Calculated properties

r²SCAN molecular dynamics predicts that the recoil ejection of Mo from the surface of bare Mo(100) surface (kick 25° from the outward normal at a random open azimuth to the outermost Mo atom with 9 Mo-Mo bonds to the surface, 0.79 nm² cell at 0 K, single trajectory after a 8.699 eV recoil) has a Mo rise (t = 14.05 fs) of 0.52 Å, a Mo rise (t = 30.96 fs) of 1.07 Å, a Mo rise (t = 46.84 fs) of 1.54 Å, a Mo rise (t = 67.02 fs) of 2.06 Å, a Mo rise (t = 88.89 fs) of 2.54 Å and a Mo rise (t = 115.78 fs) of 3.05 Å.